DFT results

According to SevenNet-0 (machine-learned potential), BaAuLiGe$_2$ (space group #119) has a min. optical phonon freq. at Γ (imag. as negative) of 26.19 cm-1.
At the HSE06 level, Gd$_3$SbO$_3$ (space group #12) (at p = 10 GPa) (remark: not the ground state) shows a calculated E$_g$ of 0.96 eV.